Simulation summary

Task: estimate the DFT (r2SCAN) result for tetragonal PaCs₃O₄ [I4̄m2].
Answer: D_calc 5.99 g cm⁻³, decomposition energy ΔE_d (compound minus competing phases) 45 meV atom⁻¹ and cohesive energy E_c 4.97 eV atom⁻¹

Q: What does DFT (r2SCAN) give for cubic TlBF₄ (thallium tetrafluoroborate) [F4̄3m]?
A: The D_calc is 4.43 g cm⁻³, the decomposition energy ΔE_d (compound minus competing phases) is 83 meV atom⁻¹ and the cohesive energy E_c is 4.71 eV atom⁻¹.

Task: estimate the DFT (r2SCAN) result for tetragonal Be₃SiB₂ [I4̄2d].
Answer: average volume per atom 8.6 Å^3/atom

Task: estimate the r2SCAN+rVV10 result for triclinic Al₂Li₂SeSCl₄ [P1].
Answer: D_calc 2.28 g cm⁻³, decomposition energy ΔE_d (compound minus competing phases) 33 meV atom⁻¹ and cohesive energy E_c 3.87 eV atom⁻¹